Simulation summary

| Formula | Case | Functional | Remark | Triplet energy relative to the singlet [eV] |
|---|---|---|---|---|
| isolated slab with 8 metal-atom layers built from bulk ferroelectric Pca21 ZrO2 in the (101) orientation | polar axis c, with 1 H2O taken up on each face per 37 Å² cell | r2SCAN+rVV10 | not checked against measurements; only metastable; rough | 4.4 |